crystal, case, functional, remark, ¹⁷O C_Q [MHz], ηQ
amorphous InGaZnO4, "O atom (bonded to 1 Ga and 3 Zn; 2.62 Å from the defect) at an O vacancy holding one H (charge -1; as H on metal; the missing O was bonded to 1 In, 1 Ga and 2 Zn; nearest metals Ga at 1.7 Å, Zn at 2.0 Å, Zn at 2.4 Å, In at 3.1 Å and Ga at 3.2 Å)", r2SCAN, "such values missed their lab check; a learned potential made the glass; it may ionize in a larger cell; metals trap two of the electrons, and in HSE06 such forms are almost never as stable as charge +1; the sign means little, as η is near 1", -1.61, 0.98